First-principles data

| compound | system | theory | remark | energy of the transition state relative to the neutral dangling bond alone and H2O in the gas [eV] | energy of the final state relative to the neutral dangling bond alone and H2O in the gas [eV] |
|---|---|---|---|---|---|
| Ge dangling bond back-bonded to three Si atoms near the SiO₂/relaxed Si₀.₇₅Ge₀.₂₅(001) interface | 0.5 Å into the Si0.75Ge0.25 from interface 2, total charge 0, reaction: Ge• + H2O → Ge-OH + H | HSE06 hybrid DFT | one path at one site in one model; the released atom ends up bonded, not free; an end point may not be fully relaxed; not checked against measurements | 1.18 | 0.48 |